First-principles data

| formula | symmetry | functional | remark | result |
|---|---|---|---|---|
| AlGaCo | P4mm | r2SCAN | - | largest site-resolved magnetic moment 0.72 Bohr magnetons; volume magnetization μ0M 0.00 T; absolute DOS spin polarization at EF 3 %; energetic preference for ferromagnetism over the lowest-lying alternative ordering -12 meV per magnetic atom |
| Y2Ni2S5 | Immm | r²SCAN+rVV10 | - | largest site-resolved magnetic moment 1.10 Bohr magnetons; volume magnetization μ0M 0.00 T; absolute DOS spin polarization at EF 0.00 %; energetic preference for ferromagnetism over the lowest-lying alternative ordering -17 meV per magnetic atom |
| Fe11O16 | P2/m | r²SCAN+U | the magnetic order is undecided | largest site-resolved magnetic moment 4.00 Bohr magnetons; volume magnetization μ0M 0.23 T; energetic preference for ferromagnetism over the lowest-lying alternative ordering -191 meV per magnetic atom |
| NiAs2S4 | C2/m | r²SCAN+rVV10 | - | largest site-resolved magnetic moment 1.35 Bohr magnetons; volume magnetization μ0M 0.00 T; energetic preference for ferromagnetism over the lowest-lying alternative ordering -30 meV per magnetic atom |
| Co8Ge | I4/mmm | r2SCAN | - | largest site-resolved magnetic moment 1.89 Bohr magnetons; volume magnetization μ0M 1.65 T; absolute DOS spin polarization at EF 57 %; energetic preference for ferromagnetism over the lowest-lying alternative ordering 221 meV per magnetic atom |
| TiCu2O4 | Imma | r2SCAN | - | largest site-resolved magnetic moment 0.81 Bohr magnetons; volume magnetization μ0M 0.32 T; absolute DOS spin polarization at EF 100 %; energetic preference for ferromagnetism over the lowest-lying alternative ordering 15 meV per magnetic atom |
| ScNiCaO4 | P2/c | HSE06 | the magnetic order is undecided | largest site-resolved magnetic moment 0.91 Bohr magnetons; volume magnetization μ0M 0.00 T; energetic preference for ferromagnetism over the lowest-lying alternative ordering -1 meV per magnetic atom |
| PdSb2O6 | P-31m | r2SCAN | - | largest site-resolved magnetic moment 1.37 Bohr magnetons; volume magnetization μ0M 0.00 T; energetic preference for ferromagnetism over the lowest-lying alternative ordering -36 meV per magnetic atom |
| ZrScCoO5 | P2_1 | r²SCAN+U | - | largest site-resolved magnetic moment 2.94 Bohr magnetons; volume magnetization μ0M 0.00 T; energetic preference for ferromagnetism over the lowest-lying alternative ordering -57 meV per magnetic atom |
| Ca3LaMnBi5 | P4/nmm | r2SCAN | - | largest site-resolved magnetic moment 4.23 Bohr magnetons; volume magnetization μ0M 0.00 T; absolute DOS spin polarization at EF 0.00 %; energetic preference for ferromagnetism over the lowest-lying alternative ordering -103 meV per magnetic atom |
| Cu6BiCs4SbF22 | Cm | r²SCAN+U | the magnetic order is undecided | largest site-resolved magnetic moment 0.81 Bohr magnetons; volume magnetization μ0M 0.04 T; energetic preference for ferromagnetism over the lowest-lying alternative ordering -22 meV per magnetic atom |
| Y2ZnRuO6 | P212121 | r2SCAN | the magnetic order is undecided | largest site-resolved magnetic moment 0.67 Bohr magnetons; volume magnetization μ0M 0.09 T; energetic preference for ferromagnetism over the lowest-lying alternative ordering 1 meV per magnetic atom |
| Tc3Sr2BaO9 | I4/mmm | HSE06 | - | largest site-resolved magnetic moment 1.59 Bohr magnetons; volume magnetization μ0M 0.00 T; energetic preference for ferromagnetism over the lowest-lying alternative ordering -394 meV per magnetic atom |
| PtSr3N2S2 | P4/mmm | r2SCAN | - | largest site-resolved magnetic moment 0.31 Bohr magnetons; volume magnetization μ0M 0.00 T; energetic preference for ferromagnetism over the lowest-lying alternative ordering -40 meV per magnetic atom |
| VCrLiSe4 | Imma | r²SCAN+rVV10 | - | largest site-resolved magnetic moment 2.92 Bohr magnetons; volume magnetization μ0M 0.33 T; absolute DOS spin polarization at EF 81 %; energetic preference for ferromagnetism over the lowest-lying alternative ordering 37 meV per magnetic atom |
| Sc2FeMnO6 | Cm | r²SCAN+U | the magnetic order is undecided | largest site-resolved magnetic moment 3.86 Bohr magnetons; volume magnetization μ0M 0.25 T; energetic preference for ferromagnetism over the lowest-lying alternative ordering -150 meV per magnetic atom |